Calculated properties

## Ge1 S1, freestanding sheet
HSE06@PBE results
ionization energy: 5.45 eV

## B2 YZn, at 6 GPa
DFT-LDA results
density of states within about 0.2 eV of the Fermi energy: 1.166 states/eV per atom
mean Fermi velocity ⟨vF⟩: 2.782 10⁵ m/s
isotropically averaged Drude plasma energy: 4.100 eV
(ρλ)_avg over directions: 9.565 10⁻¹⁶ Ω m²